First-principles data

With DFT (r2SCAN), we obtain for CdAc2BaO5 (space group I4/mcm) a density of 8.22 g/cm³, an energy above competing phases of 58 meV/atom and a cohesive energy of 5.56 eV/atom. Calculations on Na2BaAg2Se3 (space group P4mm) with r²SCAN+rVV10 yield a volume of 24.8 Å³/atom. With DD-RSH-CAM with spin-orbit coupling, we obtain for Sr3SbI3 (space group Pm-3m) a calculated excess of the least direct gap over the band gap by DD-RSH-CAM of 0.00 eV. Calculations on CaCl2-type platinum dioxide (temperature: 600, doping: 21) with DFT (r2SCAN) yield a conductivity mass with 10²¹ electrons per cm³ at 600 K of 2.03 mₑ, a complexity factor with 10²¹ electrons per cm³ at 600 K of 5.8, a ratio of the best axis's peak power factor with electrons at 600 K to the worst axis's at that doping of 1.2, a complexity factor with 10²¹ holes per cm³ at 600 K of 4.5 and a ratio of the best axis's peak power factor with holes at 600 K to the worst axis's at that doping of 2.3. With a calculation of effective masses (r²SCAN on HSE06's structure, without spin-orbit coupling), we obtain for RbAcO2 (space group P63/mmc) a mean hole mass in r2SCAN of 2.97 mₑ, a density-of-states mass of the electrons of 0.41 mₑ, an electron mass in the lightest direction of 0.40 mₑ, an electron mass in the heaviest direction of 0.46 mₑ, an electrons' distance to the next band at their edge of 0.89 eV and a density-of-states mass of the holes of 8.08 mₑ. Calculations on TcSO6F (space group P21/c) with r²SCAN+rVV10 yield a density of 3.44 g/cm³, an energy above competing phases of -4 meV/atom and a cohesive energy of 4.53 eV/atom. Calculations on wurtzite CdS (space group P63mc) with DFT (r2SCAN) yield a net magnetic moment of 0.00 μB/atom. With DFT (r2SCAN), we obtain for Be3Na2O4 (space group R32) an electronic permittivity of 2.72, a lowest optical vibration of 64 cm⁻¹, a highest vibration at Γ, with the longitudinal shift of 1127 cm⁻¹ and a polar coupling factor 1/ε∞ − 1/ε0 of 0.317. Calculations on CsAs2F7 (space group C2) with r²SCAN, at 0 K, by one route yield a spontaneous polarisation of 31.2 μC/cm². With hybrid DFT (HSE06), we obtain for K2Ti2O5 (potassium dititanate) (space group C2/m) an electronic permittivity of 3.13, a lowest optical vibration at Γ of 5 cm⁻¹ and a highest vibration at Γ, with the longitudinal shift of 962 cm⁻¹. Calculations on SnSrP2S6 (space group P21) with r²SCAN+rVV10 yield a density of 3.29 g/cm³, an energy above competing phases of 6 meV/atom and a cohesive energy of 3.98 eV/atom. Calculations on Na3Be2N5 (space group P21) with DFT (r2SCAN) yield a volume of 13.1 Å³/atom. Calculations on Ca3SiO (space group P63/mmc) with hybrid DFT (HSE06) yield a net magnetic moment of 0.00 μB/atom. Calculations on SnAuMg (space group Pnma) with DFT-PBE yield a density of 8.48 g/cm³, an energy above competing phases of 121 meV/atom, a cohesive energy of 2.90 eV/atom and a states at Fermi level of 0.33 per eV per atom. Calculations on LiICl6 (space group R-3) with r²SCAN+rVV10 yield a net magnetic moment of 0.00 μB/atom. With DFT (r2SCAN), we obtain for Sr3P4 (space group Fdd2) a hole mass in the heaviest direction of 2.367 mₑ, a holes' distance to the next band at their edge of 0.26 eV and a complexity factor of the electrons of 1.3.